Within Boltzmann transport at a constant relaxation time (r2SCAN's bands fitted to HSE06's, with spin-orbit coupling), CsNaTiO3 (space group No. 63) is found to have an n-type PF_max (600 K, τ = 10 fs) of 16.7 μW/(cm K²), a peak thermoelectric power factor (PF) for electrons along the most favorable axis at 600 K with a constant relaxation time of 10 fs of 46.3 μW/(cm K²), a power factor S²σ at optimal hole doping at 600 K for a relaxation time of 10 fs of 37.2 μW/(cm K²), a peak thermoelectric power factor (PF) for holes along the most favourable axis at 600 K with a constant relaxation time of 10 fs of 91.3 μW/(cm K²), an electron conductivity effective mass at n = 10²¹ cm⁻³ and 600 K of 2.59 m_e and a S (n-type, 10²¹ cm⁻³, 600 K, constant τ) of -120.3 μV/K.

Within Boltzmann transport at a constant relaxation time (r2SCAN's bands fitted to HSE06's, with spin-orbit coupling), Cs2Cu2TiSe4 (space group No. 132) is found to have an n-type PF_max (600 K, τ = 10 fs) of 8.5 μW/(cm K²), a peak thermoelectric power factor (PF) for electrons along the most favorable axis at 600 K with a constant relaxation time of 10 fs of 11.7 μW/(cm K²), a power factor S²σ at optimal hole doping at 600 K for a relaxation time of 10 fs of 23.8 μW/(cm K²), a peak thermoelectric power factor (PF) for holes along the most favourable axis at 600 K with a constant relaxation time of 10 fs of 27.0 μW/(cm K²), an electron conductivity effective mass at n = 10²¹ cm⁻³ and 600 K of 1.98 m_e and a S (n-type, 10²¹ cm⁻³, 600 K, constant τ) of -52.7 μV/K.